Computed values

compound	space group	case	functional	remark	substitutional energy [eV]
Ga2Te5 (digallium pentatelluride)	I4/m	Cu atom occupying a Te lattice site (CuTe) (4-fold site), 1/20 substitution	r2SCAN meta-GGA	-	0.74
Nb3Sb2Te5	I-43m	Sn atom occupying a Sb lattice site (SnSb), 1/8 substitution	r2SCAN meta-GGA	-	0.76
Nb2MnPd	P4/mmm	Pt atom occupying a Pd lattice site (PtPd), 1/8 substitution	BEEF-vdW	-	-0.61
PdSn4	C2/m	Pt substituting for Pd, 1 in 6	PET-OMat-S (machine-learned potential)	-	-0.08
Ag2In2SiS6	Cc	Sb atom occupying a Si lattice site (SbSi), 1/4 substitution	DFT (PBEsol)	doubtful	2.88
LaYSbO2	I4mm	C atom occupying an O lattice site (CO), 1/10 substitution	MACE-MPA-0 (machine-learned potential)	-	8.10
Tl2MoO4	C2	V substituting for Mo, 1 in 4	r2SCAN meta-GGA	-	0.48
Cr2NiB2	Immm	Co atom occupying a Ni lattice site (CoNi), 1/7 substitution	PET-OMat-S (machine-learned potential)	-	-0.09
In3O4	I4_1/amd	Sn atom occupying an In lattice site (SnIn) (4-fold site), 1/12 substitution	PET-MAD-S 1.6 (machine-learned potential)	-	0.54
CoAu2CuSn4	P2/m	Cd atom occupying a Cu lattice site (CdCu), 1/4 substitution	vdW-DF	doubtful: it includes the strain energy of another functional's geometry	0.60
CuHg2InS4	Pmn2_1	Zn atom occupying a Cu lattice site (ZnCu), 1/4 substitution	HSE06 hybrid DFT	doubtful: it includes the strain energy of another functional's geometry	0.11
ScMoNi6	Pmm2	Cr atom occupying a Mo lattice site (CrMo), 1/4 substitution	BEEF-vdW	doubtful: it includes the strain energy of another functional's geometry	0.45
RbIn5S8	C2/m	I atom occupying a S lattice site (IS) (site 4 of 4), 1/16 substitution	HSE06 hybrid DFT	doubtful: it includes the strain energy of another functional's geometry	1.23
Ga2AlB2P5	Cm	Sn atom occupying a Ga lattice site (SnGa) (site 2 of 2), 1/10 substitution	r²SCAN+SOC	doubtful: it includes the strain energy of another functional's geometry	2.25
TiIrCoAl	F-43m	Fe atom occupying an Ir lattice site (FeIr), 1/8 substitution	DFT (PBEsol)	-	0.81
Hf2V2C3	C2/m	Zr substituting for Hf, 1 in 10	vdW-DF3-opt2	doubtful: it includes the strain energy of another functional's geometry	0.12
Cr5S8	C2/m	O substituting for S (site 2 of 3), 1 in 16	HSE06 hybrid DFT	not the ground state	-1.57
Hf3ZrRh2	P4mm	Nb substituting for Zr, 1 in 4	optB88-vdW	doubtful: it includes the strain energy of another functional's geometry	0.42
Rh7Pt	Fm-3m	Pd substituting for Pt, 1 in 4	DFT (PBEsol)	-	0.39
Ba2NiSbO6	Fm-3m	Sn substituting for Sb, 1 in 4	r2SCAN meta-GGA	doubtful	0.31
SnSi5C6	C222	P atom occupying a C lattice site (PC) (next to 4 Si), 1/12 substitution	HSE06 hybrid DFT	doubtful: it includes the strain energy of another functional's geometry	2.07
TiAg2Al9	P4/mmm	Mg atom occupying an Ag lattice site (MgAg), 1/8 substitution	SOGGA11	-	-0.36
Ge7Si3	I-4m2	In atom occupying a Ge lattice site (InGe) (site 3 of 4), 1/21 substitution	optB88-vdW	doubtful: it includes the strain energy of another functional's geometry	0.86
YSc3In2N6	P3m1	S atom occupying a N lattice site (SN) (site 1 of 6), 1/24 substitution	HSE06 hybrid DFT	doubtful: it includes the strain energy of another functional's geometry	0.91